First-principles data

According to r²SCAN, Ba3CaO6Pd (R-3c) has an average energy of the polar longitudinal-optic modes of 47 meV. According to r2SCAN+rVV10 and r2SCAN, SnS2 (tin disulfide) (R-3m) has an average energy of the polar longitudinal-optic modes of 37 meV.